First-principles data

Al3Zr (I4/mmm), randomly placed Zr vacancies, D023 structure, 2.9 per 100 lattice sites, or 12% of the Zr sites
functional: PBEsol
shortest Zr–Zr distance: 3.91 angstrom
closest Zr···Al contact: 2.77 angstrom
shortest Al–Al distance: 2.69 angstrom

zirconium disilicide (Cmcm), site-exchange disorder, LRO parameter 0.89, ordered = 1, random = 0
functional: PBEsol
shortest Zr–Zr distance: 2.77 angstrom
closest Zr···Si contact: 2.53 angstrom
shortest Si–Si distance: 2.31 angstrom